* amorphous InGaZnO4 (cooled at 270 K/ps), H atom (neighbours Ga at 1.54 Å (which has 3 O); nearest O at 2.70 and 2.80 Å) at an O vacancy holding one H (charge -1; as H on metal; the missing O was bonded to 2 In and 1 Ga; nearest metals In at 1.8 Å, Ga at 2.1 Å, In at 2.4 Å, In at 3.5 Å and Ga at 3.5 Å): LAK on r2SCAN geometries (remark: such values missed their lab check, which had only other elements; a learned potential made the glass; it may ionize in a larger cell; metals trap two of the electrons, and in HSE06 such forms are almost never as stable as charge +1) ²H NMR quadrupolar coupling parameter C_Q 0.083 MHz, electric-field-gradient (EFG) asymmetry η 0.01